{"compound": "monoclinic Au2Pd3Sn2(001)", "space_group": "#12", "system": "t_film = 19.6 Å", "method": "r²SCAN+SOC", "density of states within about 0.2 eV of the Fermi energy [states/eV per atom]": 0.374}
{"compound": "orthorhombic BaVN3(100)", "space_group": "#63", "system": "t_film = 6.4 Å", "method": "PBEsol", "density of states within about 0.2 eV of the Fermi energy [states/eV per atom]": 0.276, "spin polarization P close to the Fermi level [%]": 56.03}
{"compound": "hexagonal Nb2RhAl3(10-10)", "space_group": "#194", "system": "t_film = 9.0 Å", "method": "HSE06", "density of states within about 0.2 eV of the Fermi energy [states/eV per atom]": 0.352}
{"compound": "rhombohedral Ni3S2", "method": "LDA", "density of states within about 0.2 eV of the Fermi energy [states/eV per atom]": 0.397}
{"compound": "tetragonal Ir3Ge(101)", "space_group": "#140", "system": "t_film = 8.8 Å", "method": "PBEsol", "density of states within about 0.2 eV of the Fermi energy [states/eV per atom]": 0.833}
{"compound": "CrPd4", "system": "(001) film, with a thickness of about 8 Å", "method": "PBEsol", "remark": "not the ground state", "density of states within about 0.2 eV of the Fermi energy [states/eV per atom]": 1.262, "spin polarization P close to the Fermi level [%]": 53.61, "max. atomic spin moment m_s [μ_B]": 3.303}
{"compound": "PtAuBi2", "space_group": "R-3m", "system": "(11-20) surface, 8.0 Å film", "method": "r2SCAN", "density of states within about 0.2 eV of the Fermi energy [states/eV per atom]": 0.502}
{"compound": "Mg2Pd2In3", "space_group": "C2/m", "system": "(100) surface, 13.7 Å film", "method": "MS1", "remark": "doubtful", "density of states within about 0.2 eV of the Fermi energy [states/eV per atom]": 0.464}
{"compound": "BaAuGe", "system": "(11-20) film, ca. 9 Å thick, in the ordered crystal's own setting, outermost Ba sites occupied by La", "method": "TM", "density of states within about 0.2 eV of the Fermi energy [states/eV per atom]": 0.778}
{"compound": "orthorhombic MoCoP(100)", "space_group": "#62", "system": "t_film = 5.7 Å", "method": "PBEsol", "density of states within about 0.2 eV of the Fermi energy [states/eV per atom]": 1.046}
{"compound": "tetragonal CrRh(110)", "space_group": "#123", "system": "t_film = 11.1 Å", "method": "HSE06", "density of states within about 0.2 eV of the Fermi energy [states/eV per atom]": 0.553, "spin polarization P close to the Fermi level [%]": 61.03, "max. atomic spin moment m_s [μ_B]": 3.891}
{"compound": "MgZrZn2", "system": "(110) film, about 9 Å thick", "method": "r2SCAN", "density of states within about 0.2 eV of the Fermi energy [states/eV per atom]": 0.616}
{"compound": "rhombohedral BaAgZn2(11-20)", "space_group": "#166", "system": "t_film = 6.7 Å", "method": "HSE06", "density of states within about 0.2 eV of the Fermi energy [states/eV per atom]": 0.507}
{"compound": "rhombohedral BaIrNiCu(11-20)", "space_group": "#160", "system": "t_film = 4.2 Å", "method": "PBEsol+SOC", "density of states within about 0.2 eV of the Fermi energy [states/eV per atom]": 1.110, "max. atomic spin moment m_s [μ_B]": 0.314, "highest atom-resolved orbital moment m_L in absolute value [μ_B]": 0.087}
{"compound": "tetragonal Y5Cu4Ga(110)", "space_group": "#123", "system": "t_film = 7.3 Å", "method": "HSE06", "density of states within about 0.2 eV of the Fermi energy [states/eV per atom]": 0.653}
{"compound": "cubic MgFeRhPt", "space_group": "#216", "method": "r2SCAN", "density of states within about 0.2 eV of the Fermi energy [states/eV per atom]": 0.750, "mean Fermi velocity ⟨v_F⟩ [10⁵ m/s]": 2.584, "spin polarization P close to the Fermi level [%]": -66.10, "max. atomic spin moment m_s [μ_B]": 3.517}